DFT results

Compound & System & Theory & Remark & Mixing enthalpy ΔH$_{mix}$ with respect to HfSTe and HfSSe in the same 2D structure [meV/atom] \\
\hline
Hf$_{4}$S$_{4}$TeSe$_{3}$ & free-standing 2D crystal & DFT (PBEsol) & doubtful: the cell and its end members may not have kept one structure & 1.705 \\
Hf$_{3}$S$_{3}$TeSe$_{2}$ & free-standing 2D crystal & DFT (PBEsol) & doubtful: it includes the strain energy of another functional's geometry & 3.544 \\